Calculated properties

crystal; system; method; remark; min. E_f over sites (charge state +1) [eV]; formation energy of the charge -1 defect at its most stable site, with only hydrides counted in the -1 state [eV]
interstitial H in non-crystalline In-Si oxide of metal ratio In:Si = 14:1; 152-atom sample no. 2, Fermi level at the conduction band minimum, against ½H2; HSE06 (relaxed in HSE06); "a learned potential made the glass; not checked against measurements"; -1.44; 1.12